Computed values

Calculations on an unsupported (001) nanosheet comprising 6 cationic layers of m-Hf0.5Zr0.5O2 (P21/c) (Hf and Zr in alternate planes, 2×1 cell, bare, doped with 2 Sm for Hf and 1 O vacancy per 53 Å² cell, dopants in the second cation layer at the face with the lower vacuum level before doping) with one-shot HSE06 on r²SCAN+rVV10 orbitals and geometries (remark: not checked against measurements) yield a ΔE_sol for host + bixbyite Sm2O3 → Sm-doped host + monoclinic HfO2 of 0.576 eV per Sm.
Calculations on a slab model of the orthorhombic Pca21 ZrO2 (001) surface (free-standing, 6 cation layers) (polar axis c, 1×2 cell, with 2 × (OH⁻ added on the positive face and H⁺ added on the negative face), doped with 2 Sm for Zr and 1 O vacancy per 53 Å² cell, dopants in the outermost cation layer at the polarization's positive face) with r²SCAN on r²SCAN+rVV10 geometries (remark: not checked against measurements; includes a lasting rearrangement of the host) yield a ΔE_sol for host + bixbyite Sm2O3 → Sm-doped host + monoclinic ZrO2 of -0.442 eV per Sm.